At the r²SCAN level, PdGa3 (Cmcm, orthorhombic) shows a Pd 4d contribution to N(EF) in states per eV per Pd atom of 0.12, a Ga 4s contribution to N(EF) in states per eV per Ga atom of 0.063 and a Ga 4p contribution to N(EF) in states per eV per Ga atom of 0.20.

At the r²SCAN level, Mg13Mn (C2/m, monoclinic) shows a Mn 3d contribution to N(EF) in states per eV per Mn atom of 0.90.

According to r²SCAN, Sc2Ni2Zn3 (C2/m) has a Sc 3d contribution to N(EF) in states per eV per Sc atom of 0.83, a Ni 3d contribution to N(EF) in states per eV per Ni atom of 0.38 and a Zn 3d contribution to N(EF) in states per eV per Zn atom of 0.010.

According to r²SCAN, In12Sn3Sb (P4/mmm) has an In 5s contribution to N(EF) in states per eV per In atom of 0.13, an In 5p contribution to N(EF) in states per eV per In atom of 0.28, a Sn 5s contribution to N(EF) in states per eV per Sn atom of 0.073, a Sn 5p contribution to N(EF) in states per eV per Sn atom of 0.45, a Sb 5s contribution to N(EF) in states per eV per Sb atom of 0.057 and a Sb 5p contribution to N(EF) in states per eV per Sb atom of 0.58.

At the r²SCAN level, Ca3Pd4Ga7 (C2/m) shows a Ca 3d contribution to N(EF) in states per eV per Ca atom of 0.28, a Pd 4d contribution to N(EF) in states per eV per Pd atom of 0.18, a Ga 4s contribution to N(EF) in states per eV per Ga atom of 0.049 and a Ga 4p contribution to N(EF) in states per eV per Ga atom of 0.37.

At the r²SCAN level, Y2Rh3Al9 (C2/c, monoclinic) shows an Y 4d contribution to N(EF) in states per eV per Y atom of 0.64, a Rh 4d contribution to N(EF) in states per eV per Rh atom of 0.28 and an Al 3p contribution to N(EF) in states per eV per Al atom of 0.22.

According to r²SCAN, LiY3Rh2 (P-3m1) has an Y 4d contribution to N(EF) in states per eV per Y atom of 0.57 and a Rh 4d contribution to N(EF) in states per eV per Rh atom of 0.20.

According to r²SCAN, AgAl7 (P-1, triclinic) has an Ag 4d contribution to N(EF) in states per eV per Ag atom of 0.091 and an Al 3p contribution to N(EF) in states per eV per Al atom of 0.24.